Computed values

r2SCAN-L run on WNbC2 [Pmm2] finished: formation energy per atom = -0.21 eV atom⁻¹
PET-OMat-S (machine-learned potential) run on Ti3MoCuNi [I4/mmm] finished: highest phonon frequency at q = 0 for the cell used in the calculation = 281.5 1/cm